Calculated properties

When CsAmCl3 (space group P4/mbm) is calculated with r2SCAN+rVV10, the ⟨q_Bader⟩(Cs) is 0.88 e, the ⟨q_Bader⟩(Am) is 1.55 e and the ⟨q_Bader⟩(Cl) is -0.81 e. We ran DFT-r2SCAN on V12MnGe3 (space group Pmmm) and found that its ⟨q_Bader⟩(V) is 0.44 e, its ⟨q_Bader⟩(Mn) is -1.09 e and its ⟨q_Bader⟩(Ge) is -1.41 e. We ran r2SCAN+rVV10 on Cs2LiInP2 (space group #72) and found that its ⟨q_Bader⟩(Cs) is 0.69 e, its ⟨q_Bader⟩(Li) is 0.88 e, its ⟨q_Bader⟩(In) is 0.78 e and its ⟨q_Bader⟩(P) is -1.52 e. We ran r2SCAN+U on Na3UF7 (space group #8) and found that its ⟨q_Bader⟩(Na) is 0.91 e, its ⟨q_Bader⟩(U) is 2.86 e and its ⟨q_Bader⟩(F) is -0.80 e. When chlorosodalite (Na4Al3Si3O12Cl) is calculated with DFT-r2SCAN, the ⟨q_Bader⟩(Na) is 0.89 e, the ⟨q_Bader⟩(Al) is 2.58 e, the ⟨q_Bader⟩(Si) is 3.33 e, the ⟨q_Bader⟩(O) is -1.70 e and the ⟨q_Bader⟩(Cl) is -0.88 e. When BaCd2SbP (space group P3m1) is calculated with r2SCAN+rVV10, the ⟨q_Bader⟩(Ba) is 1.33 e, the ⟨q_Bader⟩(Cd) is 0.44 e, the ⟨q_Bader⟩(Sb) is -0.97 e and the ⟨q_Bader⟩(P) is -1.23 e. When Zr4FeSi (space group #124) is calculated with DFT-r2SCAN, the ⟨q_Bader⟩(Zr) is 0.79 e, the ⟨q_Bader⟩(Fe) is -1.49 e and the ⟨q_Bader⟩(Si) is -1.66 e. When C7H7CeN2O8 (space group #2) is calculated with r2SCAN+rVV10, the ⟨q_Bader⟩(Ce) is 2.31 e, the ⟨q_Bader⟩(C) is 1.07 e, the ⟨q_Bader⟩(O) is -1.26 e, the ⟨q_Bader⟩(N) is -1.29 e and the ⟨q_Bader⟩(H) is 0.41 e. When AcNiIrO6 (space group #149) is calculated with r2SCAN+U, the ⟨q_Bader⟩(Ni) is 1.48 e, the ⟨q_Bader⟩(Ac) is 2.42 e, the ⟨q_Bader⟩(Ir) is 2.29 e and the ⟨q_Bader⟩(O) is -1.03 e. When Mg5Pt6Sn (space group #65) is calculated with DFT-r2SCAN, the ⟨q_Bader⟩(Mg) is 1.63 e, the ⟨q_Bader⟩(Pt) is -1.48 e and the ⟨q_Bader⟩(Sn) is 0.78 e. When Sc2Rh5B2P (space group P4/mbm) is calculated with DFT-r2SCAN, the ⟨q_Bader⟩(Sc) is 1.65 e, the ⟨q_Bader⟩(Rh) is -0.51 e, the ⟨q_Bader⟩(B) is -0.19 e and the ⟨q_Bader⟩(P) is -0.35 e. We ran DFT-r2SCAN on Cs3Ca2H7 (space group #139) and found that its ⟨q_Bader⟩(Cs) is 0.76 e, its ⟨q_Bader⟩(Ca) is 1.51 e and its ⟨q_Bader⟩(H) is -0.76 e. When Y2Zn2Se (space group R-3m) is calculated with DFT-r2SCAN, the ⟨q_Bader⟩(Y) is 1.72 e, the ⟨q_Bader⟩(Zn) is -0.93 e and the ⟨q_Bader⟩(Se) is -1.58 e. We ran DFT-r2SCAN on La6CoRhPt2 (space group #146) and found that its ⟨q_Bader⟩(La) is 1.15 e, its ⟨q_Bader⟩(Co) is -1.51 e, its ⟨q_Bader⟩(Rh) is -1.69 e and its ⟨q_Bader⟩(Pt) is -1.85 e. When Fe2NbSn (space group #225) is calculated with DFT-r2SCAN, the ⟨q_Bader⟩(Fe) is -0.32 e, the ⟨q_Bader⟩(Nb) is 0.82 e and the ⟨q_Bader⟩(Sn) is -0.18 e. When Rb2CeSnS4 (space group #10) is calculated with r2SCAN+rVV10, the ⟨q_Bader⟩(Rb) is 0.80 e, the ⟨q_Bader⟩(Ce) is 1.95 e, the ⟨q_Bader⟩(Sn) is 1.13 e and the ⟨q_Bader⟩(S) is -1.17 e. We ran DFT-r2SCAN on Ba3Pd4Zn2 (space group #12) and found that its ⟨q_Bader⟩(Ba) is 1.17 e, its ⟨q_Bader⟩(Pd) is -0.88 e and its ⟨q_Bader⟩(Zn) is 0.00 e. When Ba2AlNpS6 (space group #225) is calculated with DFT-r2SCAN, the ⟨q_Bader⟩(Ba) is 1.57 e, the ⟨q_Bader⟩(Al) is 2.38 e, the ⟨q_Bader⟩(Np) is 1.98 e and the ⟨q_Bader⟩(S) is -1.25 e. We ran DFT-r2SCAN on SrPdCuGa (space group #160) and found that its ⟨q_Bader⟩(Sr) is 1.38 e, its ⟨q_Bader⟩(Pd) is -1.03 e, its ⟨q_Bader⟩(Cu) is -0.36 e and its ⟨q_Bader⟩(Ga) is 0.01 e. When Cs3SbS4·H2O (space group #14) is calculated with r2SCAN+rVV10, the ⟨q_Bader⟩(Cs) is 0.83 e, the ⟨q_Bader⟩(Sb) is 1.65 e, the ⟨q_Bader⟩(O) is -1.27 e, the ⟨q_Bader⟩(H) is 0.58 e and the ⟨q_Bader⟩(S) is -1.01 e. When La3YO6 (space group #206) is calculated with DFT-r2SCAN, the ⟨q_Bader⟩(La) is 2.09 e, the ⟨q_Bader⟩(Y) is 2.23 e and the ⟨q_Bader⟩(O) is -1.42 e. When TiMoSb4 (space group Cm) is calculated with DFT-r2SCAN, the ⟨q_Bader⟩(Ti) is 1.27 e, the ⟨q_Bader⟩(Mo) is 0.35 e and the ⟨q_Bader⟩(Sb) is -0.40 e. When Ca2Cu15Ag2 (space group #166) is calculated with DFT-r2SCAN, the ⟨q_Bader⟩(Ca) is 1.41 e, the ⟨q_Bader⟩(Cu) is -0.17 e and the ⟨q_Bader⟩(Ag) is -0.16 e. We ran DFT-r2SCAN on Ca2AuGeSi2 (space group #69) and found that its ⟨q_Bader⟩(Ca) is 1.43 e, its ⟨q_Bader⟩(Au) is -1.41 e, its ⟨q_Bader⟩(Ge) is -0.85 e and its ⟨q_Bader⟩(Si) is -0.30 e.